Calculated properties

Crystal & Space group & Case & Method & Remark & Result & experiment \\
\hline
RuRhCo (100) & I4mm & 9.2 Å slab & BEEF-vdW & - & mean density of states in a window of roughly ±0.2 eV centred on EF 1.421 states/eV per atom; spin polarisation near the Fermi level -7.06 %; largest on-site spin moment 1.727 μB & - \\
PtPdSi & Pm & arsenic incorporated on the silicon sublattice (As_Si) (site 3 of 3), sublattice concentration 1/12 & r²SCAN & - & mean density of states in a window of roughly ±0.4 eV centred on EF 0.176 states/eV per atom & - \\
Sr2CoCuP2 & P-6m2 & neutral strontium monovacancy (V_Sr), relative to the pure elements, supercell of 24 atoms & PET-OMat-S (machine-learned potential) & - & formation energy 3.01 eV & - \\
LaTi2AlO6 & Pmc21 & neutral oxygen monovacancy (V_O) (site 1 of 4), relative to the pure elements, supercell of 40 atoms & r²SCAN & - & formation energy 5.69 eV & - \\
TaPt (110) & P4/mmm & 17.8 Å slab & HSE & - & calculated electronic band gap 0.00 eV & bulk TaPt (phase not stated): band gap = 0 eV (a metal, no gap) \\
In2SnTeO8 & Cmmm & (010) surface, 3.5 Å film & LDA & - & E_vac − E_CBM 5.90 eV & - \\
Ga8Te5S3 & P3m1 & - & r2SCAN+D3(BJ) & - & calculated widest band gap in the vicinity of the Fermi level 0.372 eV; calculated energy of the lowest unoccupied state relative to the highest occupied state 0.372 eV & - \\
Ti2Co & I4/mmm & (100) surface, 11.8 Å film & SevenNet-l3i5 (machine-learned potential) & - & γ_surf 2.12 J m-2 & - \\
ZrNbMn4 & P-3m1 & - & HSE & - & spin polarisation near the Fermi level -11.79 %; largest on-site spin moment 4.020 μB & - \\
Pb3SeTe2 & P-1 & neutral Te interstitial, 24-atom cell, from the pure elements & PET-OMAD-S (machine-learned potential) & - & formation energy 1.77 eV & - \\
AgInSeSO8 & Cm & - & PBEsol+D3 & doubtful & hole effective mass mh* harmonically averaged over directions 3.795 m₀ & - \\
In3Ga5Al2P6As4 & C2 & - & GGA-PBEsol & doubtful: it relaxed to a cell whose proportions differ from the given one's by over 8% & me* 0.08 m₀ & - \\